| Compound | Symmetry | Theory | Plasma frequency [eV] | Rms Fermi velocity [×10⁵ m/s] | Resistivity times mean free path [×10⁻¹⁶ Ω m²] | Lowest plasma frequency [eV] | Highest plasma frequency [eV] | Resistivity times mean free path along best axis [×10⁻¹⁶ Ω m²] |
|---|---|---|---|---|---|---|---|---|
| MgCo6Ge6 | P6/mmm | r²SCAN | 3.86 | 4.51 | 17.0 | 1.92 | 6.10 | 7.15 |
| Hf₅RhSb₂ | I4/mcm, No. 140 | r²SCAN | 2.35 | 2.20 | 21.7 | 2.24 | 2.57 | 19.3 |
| Ca₂InSn₃ | Cmmm, No. 65 | r²SCAN | 5.79 | 9.22 | 14.6 | 4.75 | 6.77 | 11.2 |
| InPt₂Zr | Pmmn, No. 59 | r²SCAN | 4.07 | 4.51 | 14.4 | 3.22 | 4.59 | 12.1 |
| AlGaPdSr | R3m, No. 160 | r²SCAN | 4.92 | 6.50 | 15.1 | 2.68 | 5.73 | 11.8 |
| La₂S₃Y | P3̄m1, No. 164 | r²SCAN | 5.39 | 7.08 | 12.8 | 5.24 | 5.69 | 11.8 |
| GeNiZn | P4/nmm, No. 129 | r²SCAN | 6.09 | 6.33 | 8.79 | 6.03 | 6.12 | 8.39 |
| Ca₂Pd₃Si₂ | C2/m, No. 12 | r²SCAN | 3.52 | 5.94 | 25.7 | 1.10 | 5.30 | 12.0 |
| BPd₃Zn | Cmmm, No. 65 | r²SCAN | 4.57 | 6.01 | 16.1 | 4.16 | 4.95 | 12.6 |
| Ba₂Ga₃Zn₆ | P6̄2m, No. 189 | r²SCAN | 3.50 | 4.73 | 20.4 | 2.45 | 4.98 | 10.2 |
| Ag₅Pd₂Pt | Pbam, No. 55 | r²SCAN | 5.06 | 6.75 | 14.9 | 4.61 | 5.39 | 13.4 |
| C₃In₃Nb₂Ta₄ | C2/c, No. 15 | r²SCAN | 4.02 | 4.91 | 16.1 | 2.84 | 4.50 | 13.2 |
| InTi₂Zr | P4/mmm, No. 123 | r²SCAN | 2.36 | 2.38 | 24.5 | 2.04 | 2.50 | 22.0 |
| CmSiO₄ | I4₁/amd, No. 141 | r²SCAN | 0.96 | 1.13 | 65.1 | 0.92 | 0.98 | 64.8 |
| CsGeIn | P4/nmm, No. 129 | r²SCAN | 2.75 | 7.09 | 50.6 | 0.45 | 3.35 | 34.3 |
| Hf4Ru3Rh | I4/mmm | r²SCAN | 4.06 | 4.88 | 15.7 | 3.61 | 4.27 | 13.9 |